[v2-sregTM] trigonal Hf₄ZrSe₈Te₂ in P3m1, neutral Te_Se defect (site 3 of 8), simulation box of 45 atoms: density of states within about 0.4 eV of the Fermi level = 0.193 states/eV per atom
[hybrid DFT (HSE06)] hexagonal Sr₃NiAl₃Ge₂ in P6̄2m: bulk modulus = 56 GPa
[hybrid DFT (HSE06)] (112̄0)-oriented hexagonal KBaSb surface in P6₃/mmc, film thickness 8.9 Å: electron affinity = 2.4 eV
[TM] tetragonal Sr₂PdAg₃Zn₄ in P4̄m2, Hg_Zn defect (site 1 of 3), Hg doping level: 25%: density of states within about 0.4 eV of the Fermi level = 0.474 states/eV per atom
[hybrid DFT (HSE06)] YRu2Zn2C in P4/mmm: density of states within about 0.4 eV of the Fermi level = 0.340 states/eV per atom
[DFT (r2SCAN)] tetragonal Hf₄Ir₃Cu in I4/mmm, Zr_Hf defect, Zr doping level: 25%: lattice constant a = 4.648 Å, lattice constant c = 12.99 Å, mean distance from the doped site to its 14 nearest neighbours = 3.034 Å, change in volume per atom = 0.710 %
[DFT (r2SCAN)] Pt₂SSe₃, neutral Pt_Se defect (site 1 of 2) in a sheet, 24-atom simulation cell, with respect to the elemental phases: formation energy = 2.1 eV
[DFT (PBEsol)] MgAg6Bi in P-6m2, In substituting for Mg, 1 in 6: density of states within about 0.4 eV of the Fermi level = 0.318 states/eV per atom